Simulation summary

1. NaLi2Tl3F12 in P3: r²SCAN formation energy -2.38 eV per atom
2. MgTi2O4 in P41212: r²SCAN formation energy -3.10 eV per atom
3. YCoIn5 in P4/mmm, no. 123: r²SCAN formation energy -0.31 eV per atom
4. Zr5RhSb3 in P63/mcm, no. 193: r²SCAN formation energy -0.83 eV per atom
5. Mg2Ti3N5 in I41/a, no. 88: r²SCAN formation energy -1.63 eV per atom
6. iron(II) phosphite in C2/m, no. 12: r2SCAN+U formation energy -1.74 eV per atom
7. Ca4Bi2As in I4/mcm, no. 140: GGA-PBE formation energy -0.87 eV per atom
8. Be2SiC2 in P42/nmc, no. 137: GGA-PBE formation energy -0.04 eV per atom
9. AgSn3Te4 in Pm-3m, no. 221: r2SCAN+rVV10 formation energy -0.20 eV per atom
10. CdMn3O4 in I-42m, no. 121: r2SCAN+U formation energy -1.77 eV per atom
11. TlGa4AsP4 in P1, no. 1: r2SCAN+rVV10 formation energy -0.36 eV per atom
12. PNH3F in P21/c, no. 14: r2SCAN+D4 formation energy -0.71 eV per atom